At the DFT (r2SCAN) level, V<sub>2</sub>Cr<sub>8</sub>Fe [C2/m] shows a formation energy of 0.1 eV/atom.
According to DFT (r2SCAN), ordered Ba<sub>0.5</sub>Ca<sub>0.5</sub>CrO<sub>4</sub> [P-3m1] has a formation energy of -2.5 eV/atom.
At the DFT (r2SCAN) level, Li<sub>2</sub>AgGeF<sub>8</sub> [Cmmm] shows a formation energy of -2.5 eV/atom.
At the DFT (r2SCAN) level, MgNiCu2 [I4/mmm] shows a formation energy of 0.0 eV/atom.
At the DFT (r2SCAN) level, Pd<sub>3</sub>Au<sub>2</sub>Zn<sub>2</sub> [C2/m] shows a formation energy of -0.3 eV/atom.
According to DFT (r2SCAN), MnCu<sub>2</sub>Au<sub>5</sub> [Pbam] has a formation energy of -0.1 eV/atom.
According to DFT (r2SCAN), Ca4ScPd5 [P4/mmm] has a formation energy of -0.7 eV/atom.
At the DFT (r2SCAN) level, FeNp<sub>2</sub>N<sub>3</sub> [Immm] shows a formation energy of -1.3 eV/atom.